Computed values

formula & space group & theory & result \\
\hline
Eu$_{2}$(CN$_{2}$)Cl$_{2}$ & C2/m, no. 12 & r²SCAN & average Bader volume of Eu 20.0 Å³; average Bader volume of C 6.5 Å³; average Bader volume of N 17.3 Å³; average Bader volume of Cl 30.9 Å³ \\
Cs3CeY3Se8 & R-3m & r2SCAN+rVV10 & average Bader volume of Cs 37.9 Å³; average Bader volume of Ce 19.5 Å³; average Bader volume of Y 15.3 Å³; average Bader volume of Se 38.8 Å³ \\